CsTlF$_2$ (cesium thallium fluoride) (C2/c, no. 15) by r2SCAN+rVV10 -> shear modulus μ 10 GPa, Young's modulus (Y) 26 GPa